Simulation summary

1. Ge<sub>2</sub>H<sub>6</sub>O<sub>2</sub>S [#63], uniaxial ε_[010] = -2.25%, ε<sub>⊥</sub> = 0: HSE06+D3 calculated lowest direct band-gap energy E<sub>dir</sub> 4.304 eV, hole effective mass (harmonic mean over directions) 1.501 m_e
2. Ge<sub>4</sub>SiC<sub>3</sub> [#25], at 2 GPa: TPSS (remark: doubtful: the gap is so narrow that the bands may be crossed or inverted) calculated lowest direct band-gap energy E<sub>dir</sub> 0.457 eV